Simulation summary

RPBE//rev-vdW-DF2 run on cyclo[CCCH2CH2CCHCH2CH]* + O* → cyclo[CCCH2CH2CCCH2CH]* + OH* on Ir(100) (remark: not checked against measurements) finished: reaction energy (each species adsorbed separately) = -0.58 eV
harmonic transition-state theory on rev-vdW-DF2 run on the reaction SiI2OCH(CH2N(CH3)2)(CH3)* → SiIOCH(CH2N(CH3)2)(CH3)* + I* on Ni/Si-terminated NiSi(010) (axes b < a < c) (remark: this method missed its lab check on barriers; the surface itself rearranges; a lower minimum than the products' lies just after the saddle) finished: log10 of the backward rate constant in s⁻¹ (300 °C, per site at unit coverages) = 7.1
PBEsol on r²SCAN geometries run on Mo3Al [Pm-3n], In on Mo's site, rich limits set by the pure elements or spontaneous vacancies, ignoring other compounds (remark: not checked against measurements) finished: solution energy (Mo-rich, In from bulk In) = 2.35 eV, solution energy (Al-rich, In from bulk In) = 2.03 eV
transition-state theory on HSE06//r²SCAN+rVV10 run on a single Mo adatom on monolayer h-BN under 1.5% of biaxial tension (remark: the same calculation in r2SCAN+rVV10 missed its lab check on barriers; a barrier under about 0.01 eV isn't resolved; the prefactor is assumed, and may be tenfold off; only a scale, as the barrier is under 3 kT) finished: rate per path of hopping in the easiest direction (25 °C) = 5.3e+12 s⁻¹, rate per path of hopping in the easiest direction (100 °C) = 6.9e+12 s⁻¹, rate per path of hopping in the easiest direction (250 °C) = 1e+13 s⁻¹, rate per path of hopping in the easiest direction (400 °C) = 1.3e+13 s⁻¹
r²SCAN+rVV10 run on vitreous HfAl2O5, one H2 molecule, at one cell's bottleneck, in a ring of 3 Al, 2 Hf and 5 O atoms, centred 1.59 Å from the nearest atom of the undisturbed glass, closest contact H to O 1.93 Å, at the transition state (remark: a learned potential made the glass; bonds of the glass change; for the intact gas, which may also react with the glass) finished: Bader charge of the molecule = -0.05 e, bond length in the molecule = 0.740 Å, largest displacement of an atom of the glass = 0.58 Å, strain energy of the glass = 0.76 eV
PBEsol on HSE06 geometries run on 2H-AlN, Hf dopant on an Al site complexed with interstitial H, charge +1, spin 1/2, about Cs symmetry, nucleus: N with 4 Al at 1.90 to 1.92 Å and 1 H at 2.05 Å, 2.05 Å from the atom with the most spin, mean of 2 alike (remark: this charge is never the stable one) finished: isotropic ¹⁴N hyperfine coupling a = 11.0 MHz, axial ¹⁴N hyperfine coupling b (A∥ = a + 2b) = 4.25 MHz, quadrupole coupling eQVzz/h of ¹⁴N = 0.38 MHz, net spin on the atom (in its Voronoi cell) = 0.081 electrons
detailed balance with unit sticking on rev-vdW-DF2 run on Al(EtCp) adsorbed on Al-terminated Ni2Al3(10-11) (remark: this method missed its lab check on binding energies) finished: log10 of the desorption rate constant in s⁻¹ (200 °C) = -1.9, log10 of the desorption rate constant in s⁻¹ (300 °C) = 1.4, log10 of the desorption rate constant in s⁻¹ (400 °C) = 3.7
LAK on r²SCAN geometries run on amorphous indium gallium zinc oxide with an atomic ratio of In:Ga:Zn = 2:3:1, O atom (bonded to 1 Ga and 2 Zn; 2.59 Å from the defect) at an O vacancy holding one H (charge -1; as H on metal; the missing O was bonded to 1 In and 2 Ga; nearest metals Ga at 1.7 Å, In at 1.8 Å, Ga at 2.1 Å, Ga at 3.0 Å and Ga at 3.5 Å) (remark: such values missed their lab check; a learned potential made the glass; the structure isn't a minimum in HSE06; metals trap two of the electrons, and in HSE06 such forms are almost never as stable as charge +1; includes a lasting rearrangement of the glass) finished: quadrupole coupling C_Q of ¹⁷O = 3.98 MHz
PBEsol on r²SCAN geometries run on α-quartz SiO2 (0001) face, 9.7 geminal silanols per square nanometre, after adding 4.2 HCl units per square nanometre, recoil ejection of HCl from the surface, kick along the outward normal to the group HCl as a whole, which has no covalent bonds to the surface and whose H lies 0.93 Å below the highest atom, 1.44 nm² cell at 0 K (remark: not checked against measurements) finished: frozen-atom removal energy (to take neutral HCl far away with every atom frozen) = 0.32 eV
B3LYP-D4/C-PCM run on second transition state (TS2) in the mechanism by which HCl cleaves the Ga–N bond of GaCl2(H2O)-NHGa(OH)2(H2O) (a cluster representing GaN) in water, 3 further explicit waters, etchant at 1 mol/L, its parts already together, a path on which the metal first binds the new group; at this point: Ga-N breaks finished: Ga-N distance (bond to the leaving group) = 3.190 Å, magnitude of the imaginary frequency = 67 cm-1
DFT (LDA) run on wurtzite GaN with 16.7% In on the cation sublattice, (0001) film at -1% biaxial strain, one quasi-random Ga40In8N48 cell, uniform polarization reversal through the layered hexagonal structure (remark: not checked against measurements) finished: switching barrier = 603.9 meV per formula unit, energy of the reversed state relative to the start, with the dopants left in place = 0.2 meV per formula unit, spontaneous polarization (half the charge switched along c) = 135.5 μC/cm²
DFT-PBEsol run on Re6 cluster on Rh(111), unreacted with the surface (remark: the same calculation in r2SCAN+rVV10 missed its lab check) finished: energy of the heaped or upright form less the flat-lying form = 0.72 eV